Calculated properties

* wurtzite aluminum nitride, nearest-neighbor B_Al–C_N pair, charge +2, spin 1/2, about Cs symmetry: DD-PBE0 on HSE06 geometries total spin population on the Al atoms 0.14 electrons, total spin population on the B atoms 0.00 electrons, total spin population on the C atoms 0.63 electrons, total spin population on the N atoms 0.23 electrons
* α-aluminium oxide, nearest-neighbor Y_Al–Zr_Al pair, charge 0, spin 1/2, about C3 symmetry: r²SCAN on HSE06 geometries total spin population on the Al atoms 0.02 electrons, total spin population on the O atoms 0.28 electrons, total spin population on the Y atoms 0.12 electrons, total spin population on the Zr atoms 0.58 electrons